Simulation summary

When a surface Co atom (bonded to 9 Co, and to O of the adsorbate; 0.1 Å above the adsorbate-free surface's top heavy atom) beside intact adsorbed tricarbonyl(1,3-cyclohexadiene)ruthenium on bare Co(0001) (coverage 1.19 per nm²) is calculated with PBEsol ΔSCF on r2SCAN+rVV10 geometries (remark: its lab check passed, but had no case like this; its calibration, in a metal, may not carry over; about the mean of a spin-split line), the BE(Co 2p3/2) relative to the Fermi edge with single-line experimental calibration is 778.11 eV.